Calculated properties

According to r2SCAN+rVV10, Cl on Se's site beside Cl on Se's site in the same plane in free-standing monolayer 2H-WSe2 (remark: a lower bound, as the guest's own compounds aren't counted; not checked against measurements) has a neutral-state formation energy, W-rich, relative to Cl2 gas for Cl of 0.18 eV and a neutral-state formation energy, Se-rich, relative to Cl2 gas for Cl of 1.80 eV.